formula; case; functional; remark; mean BEC of La [e]; mean BEC of Zr [e]; mean BEC of W [e]; mean BEC of O [e]
monoclinic (P21/c) ZrO2 with La on 12.5% of the cation sites and W on 6.25% of the cation sites; stress-free, one quasi-random Zr26La4W2O64 cell; r2SCAN+rVV10; the monoclinic phase is strongly distorted; 4.31; 5.38; 7.19; -2.68